First-principles data

Crystal & Space group & System & Theory & Remark & Result \\
\hline
gallium zinc oxide (amorphous, 2 Ga per 1 Zn) & - & O atom (neighbours Ga at 1.80 Å (which has 4 O), Ga at 1.85 Å (4 O), Zn at 2.00 Å (4 O); 3.36 Å from the defect) at an O vacancy (charge +2; the missing O was bonded to 2 Ga and 1 Zn; nearest metals Zn at 2.6 Å, Ga at 2.9 Å, Ga at 3.0 Å, Ga at 3.1 Å and Ga at 3.2 Å) & r2SCAN ΔSCF & not checked against measurements; a learned potential made the glass; without the cell's charged background, about 0.2 eV higher per unit of positive charge & core-level O 1s binding-energy shift (relative to its element's mean in the defect-free film) 0.10 eV \\
boron nitride & F-43m & interstitial Si atom (Si(i)), charge state q = 0 & r2SCAN + T-matrix and Boltzmann transport & this method missed its lab check; rough, as it's largely extrapolated to long waves & lattice thermal conductivity at 300 K (1e21 defects/cm³) 65.1 W/(m K) \\